cubic spinel ZnAl2S4; HSE06; theoretical min. direct gap: 3.46 eV